DFT results

| Crystal | Space group | Case | Functional | Remark | Result | experimental value |
|---|---|---|---|---|---|---|
| PdNiSi2 (palladium nickel silicide) | P21 | (001) surface, film 13.9 angstroms in thickness | PBE | doubtful: it includes the strain energy of another functional's geometry | surface energy 0.60 J/m2 | - |
| CrSBr (chromium sulfide bromide) | Pmmn | neutral chromium vacancy (V_Cr), supercell size: 36 atoms | r2SCAN+rVV10 | - | net spin moment of the cell 30 μB; largest spin moment on one atom 2.773 μB | - |
| Pb2GeSi3C6 | P31m | - | PBEsol | - | longitudinal speed of sound in a polycrystal 6.842 km/s; transverse speed of sound in a polycrystal 4.131 km/s; elastic Debye temperature 579.6 K | - |
| MgCdZn2O4 (magnesium cadmium zinc oxide) | Cm | - | PBE | - | lattice constant a 12.30 Å; lattice constant b 3.371 Å; lattice constant c 5.872 Å | - |
| HfPt3S3Se5 | Pm | - | HSE06 | - | theoretical smallest direct gap 1.434 eV | - |
| beta-Si3N4 | P63/m | (0001) surface, 5.8 Å film | vdW-DF-cx | doubtful: it includes the strain energy of another functional's geometry | surface energy 3.06 J/m2 | Si3N4 (phase not stated): mean surface energy 1.8 J/m² (clean powder surface) |
| ZnGeN2 (zinc germanium nitride) | R3m | - | PBEsol | - | bulk modulus 166 GPa | - |
| GaN | R-3m | (11-20) surface, 4.7 Å film | LDA | doubtful: it includes the strain energy of another functional's geometry | surface energy 1.57 J/m2 | - |
| AlIn2AsSb2 | P3m1 | silicon-for-indium substitution (Si_In) (next to 4 Sb), with 5.56% silicon | PBEsol | - | lattice constant a 4.404 Å; lattice constant c 10.83 Å; mean distance from the doped site to its 4 nearest neighbours 2.612 Å; change in volume per atom -0.641 % | - |
| SnO2 (tin dioxide) | P3221 | (0001) surface, film 14.6 angstroms in thickness | HSE06@PBE | - | theoretical band gap 3.26 eV | SnO2 (P42/mnm): band gap 3.7 eV (n-type) |
| HfZr5N6 | P2/m | C substituting for N (site 2 of 4), 1 in 12 | r²SCAN | - | density of states within about 0.4 eV of the Fermi level 0.302 states/eV per atom | - |
| InSb-IV | Cmcm | neutral In vacancy (site 1 of 2), 24-atom cell, In-rich | PET-OMAD-S (machine-learned potential) | - | defect formation energy 0.79 eV | - |